LAK on r2SCAN geometries predicts that an O atom (bonded to 3 In and 1 Zn; 3.55 Å from the defect) at an O vacancy holding one H (charge +1; as H on metal; the missing O was bonded to 1 In, 2 Ga and 1 Zn; nearest metals Ga at 1.9 Å, In at 2.4 Å, Zn at 2.5 Å, Ga at 2.6 Å and Ga at 3.5 Å) in amorphous 3:2:1 indium-gallium-zinc oxide (remark: such values missed their lab check; a learned potential made the glass) has a NQCC C_Q for ¹⁷O of -1.84 MHz.
LAK on r2SCAN geometries predicts that an O atom (bonded to 3 Ga at 1.81 to 1.91 Å) in amorphous 1:4:1 indium-gallium-zinc oxide (sample 8, generated by quenching, no defect introduced) (remark: such values missed their lab check; a learned potential made the glass) has a NQCC C_Q for ¹⁷O of 4.85 MHz.
HSE06 on r2SCAN geometries predicts that an O atom (bonded to 3 In; to 4 In without the defect; 2.95 Å from the defect) at interstitial H (charge -1; as a hydroxyl; nearest metals In at 2.6 Å, In at 2.7 Å, In at 2.7 Å, In at 2.8 Å and In at 2.9 Å) in amorphous In2O3 (remark: such values missed their lab check; a learned potential made the glass; it may ionize in a larger cell; metals trap two of the electrons, and in HSE06 such forms are almost never as stable as charge +1; includes a lasting rearrangement of the glass) has a NQCC C_Q for ¹⁷O of 5.33 MHz.
LAK on r2SCAN geometries gives an O atom (bonded to 3 In and 1 Ga; 2.84 Å from the defect) at an O vacancy (charge +2; the missing O was bonded to 2 In, 1 Ga and 1 Zn; nearest metals In at 2.1 Å, Ga at 2.2 Å, In at 2.3 Å, Zn at 2.6 Å and In at 3.2 Å) in amorphous 2:3:1 indium-gallium-zinc oxide (remark: such values missed their lab check; a learned potential made the glass) a NQCC C_Q for ¹⁷O of 2.58 MHz.